[PBE] ordered Mg0.25Zn0.75S0.75Se0.25 [R3m, #160], (11-20) facet, thickness t = 5.9 Å: ⟨d_NN⟩ = 2.331 Å, film thickness (nucleus to nucleus) = 4.372 Å, shortest interatomic distance d_min = 2.259 Å
[PBEsol] Zr2NbN3 [P-3m1, #164], (10-10) facet, thickness t = 5.5 Å: ⟨d_NN⟩ = 2.077 Å, film thickness (nucleus to nucleus) = 4.290 Å, shortest interatomic distance d_min = 1.949 Å
[PBEsol] LiBGeO4 [I-4, #82], (100) facet, thickness t = 11.3 Å: ⟨d_NN⟩ = 1.574 Å, film thickness (nucleus to nucleus) = 10.37 Å, shortest interatomic distance d_min = 1.439 Å
[PBEsol] TaGe2 [P6222], (0001) surface, 11.2 Å film: ⟨d_NN⟩ = 2.605 Å, film thickness (nucleus to nucleus) = 9.373 Å, shortest interatomic distance d_min = 2.552 Å